Computed values

[r2SCAN] monoclinic hafnia in P2₁/c, Ba atom occupying a Hf lattice site complexed with F in an interstitial position, charge -3, on the O site with 3 Hf at 2.04 to 2.14 Å, atom: Ba with 7 O at 2.39 to 2.65 Å and 1 F at 2.54 Å, part of the defect: net Bader charge on Ba in the ground state = 1.57 e